First-principles data

- 7.5 I/nm² adsorbed on the initially bare 4H-SiC (11-20) surface, 1.07 nm^2 surface supercell: HSE06//r2SCAN+rVV10 (remark: r2SCAN+rVV10 missed its lab check on level shifts) shift of the vacuum level from the unmodified surface, relative to the potential deep in the slab -0.17 eV
- bare (110)-oriented niobium surface, Cl atom (in Cl4Mo; bonded to Mo, and to 3 Nb of the surface; one of 4 alike) of the adsorbed product of the step MoCl5 → MoCl4* + Cl*, coverage 0.81 × 10¹⁴ cm⁻²: r2SCAN+rVV10 (remark: the product may have lower forms) bond length d(Cl-Mo) 2.52 Å, min. Cl-Nb bond length (to surface) 2.64 Å, d_max(Cl–Nb_surf) 2.74 Å, vertical distance above the highest heavy atom of the adsorbate-free surface 2.1 Å
- Si, (Siᵢ–Sb_Si) defect complex, N↑ − N↓ equivalent to 0 μB at q = +1 and 1 μB at q = 0, higher-lying local minimum at q = +1: HISS (remark: it has rearranged away from the named sites; such values missed their lab check) vertical photoluminescence energy for electron capture at charge +1 1.07 eV, vertical excitation energy from the defect level to the CBM, initial charge state 0 1.16 eV, vertical transition energy for radiative hole capture, initial charge state 0 0.26 eV, vertical absorption energy for exciting a valence band electron to the defect at charge +1 0.35 eV
- single Pt adatom on Ti(0001) with both in-plane lattice constants reduced by 3%: transition-state theory on r2SCAN+rVV10 with PBEsol's prefactor (remark: not checked against measurements; probably depends on the cell's size; the clean slab's structure differs between functionals) single-path hopping rate in the most favourable direction at 25 °C 2.6e+08 s⁻¹, single-path hopping rate in the most favourable direction at 100 °C 1.6e+09 s⁻¹, single-path hopping rate in the most favourable direction at 250 °C 1.2e+10 s⁻¹, single-path hopping rate in the most favourable direction at 400 °C 3.8e+10 s⁻¹